First-principles data

Within PBEsol on r2SCAN geometries, the extrinsic stacking fault on (0001) in InN (space group P63mc) (remark: not checked against measurements) is found to have a fault energy per unit area of 103 mJ/m².

Within harmonic transition-state theory on optB88-vdW//rev-vdW-DF2, the surface reaction NbF2_ads + H_ads → NbF_ads + HF_ads on Si-terminated NbSi2(10-12) (remark: the same calculation in rev-vdW-DF2 missed its lab check on barriers; the saddle is only one stage's, and another may be higher; DFT didn't follow the whole path; the saddle is mainly another motion than the bond's breaking) is found to have a log10 of the reverse reaction rate per site in s⁻¹ at unit coverages and 300 °C of 9.5.

Within transition-state theory on ωB97M-V//r2SCAN+rVV10, the reaction aniline → NHPh* + H* (by N-H scission) on aminated monoclinic HfO2(001), with 3.8 bridging NH2 and 3.8 bridging OH per nm² (1.06 nm² cell, gas at 10 Pa) (remark: r2SCAN+rVV10 missed its lab check on sticking probabilities; the slab has a lower form; with estimated vibrations) is found to have a base-10 logarithm of the unimolecular rate constant from the adsorbed state in s⁻¹ at 250 °C of 4.4.

The band of the bend of GeH bonded to three Si (2 modes per cell) at the reacting site before the step BH3(g) + H* → BH2* + H2(g) (at a surface Ge atom next to Si) on H-covered Si(001)-2×1 (2.4 nm² cell) was studied in rev-vdW-DF2 (remark: not checked against measurements), where its infrared intensity per cell for polarization perpendicular to the surface equals 0.2 km/mol.

The band of the bend of OH bonded to two Al and Mo (mixed with the bend of OH bonded to two Al; the highest in wavenumber of 4 such; one mode per cell) at the reacting site after the step O-H* + MoOCl4 → O-MoOCl3* + HCl on hydroxylated (0001) surface of α-Al2O3 at a bridging OH coverage of 15.3 nm⁻² (1.4 nm² supercell) was studied in PBEsol (remark: not checked against measurements; the product may have lower forms; rough, from few k-points), where its in-plane IR intensity per cell (x + y) equals 470 km/mol.

the reaction iPr-amd* + NH3* → HiPr-amd* + NH2* on Cu(111) (HiPr-amd: N,N'-diisopropylacetamidine, iPr-amd: N,N'-diisopropylacetamidinate) was studied in RPBE//rev-vdW-DF2 (remark: not checked against measurements), where its reaction energy with each species adsorbed separately equals 0.16 eV.

Within PW6B95-D3(BJ)//ωB97X-D3(BJ), the product complex for the gas-phase ligand-exchange reaction ReCl5 + AlH3 → ReHCl4 + AlH2Cl (on the triplet surface) (remark: not checked against measurements; strong spin-orbit coupling is left out) is found to have a ΔH(298 K) relative to separated reactants of -278.0 kJ/mol.

the gas-phase ion-pair formation e⁻ + CoMe → Co⁺ + CH3⁻ + e⁻ was studied in ωB97M-V//ωB97X-D3(BJ) (remark: not checked against measurements; the double hybrid and the other functionals disagree), where its thermodynamic threshold energy at 0 K equals 9.81 eV.